DFT results

- YPd<sub>4</sub>Ge<sub>12</sub> (Im-3): r²SCAN unscreened plasma frequency 3.34 eV, root mean square (RMS) electron velocity on the Fermi surface 3.70 ×10⁵ m/s, figure of merit ρ<sub>0λ</sub> 18.8 ×10⁻¹⁶ Ω m²
- CsKB<sub>2</sub>Br<sub>8</sub> (P-3): r²SCAN+rVV10 splitting of the top two valence bands 0.00 eV
- Zn<sub>4</sub>(C<sub>2</sub>O<sub>4</sub>)(PO<sub>4</sub>)<sub>2</sub>·2H<sub>2</sub>O (P2<sub>1</sub>/c): r²SCAN+rVV10 shifted to the HSE06 gap refractive index in the long-wavelength limit 1.67, electronic part of the relative permittivity (ε<sub>el</sub>) 2.78, index of refraction at 589 nm 1.68, optical birefringence (λ → ∞) 0.082, birefringence Δn at 589 nm 0.087, Abbe coefficient 65
- Sr<sub>3</sub>Pd<sub>7</sub>Cu<sub>2</sub> (R-3m): r²SCAN bulk elastic modulus 100 GPa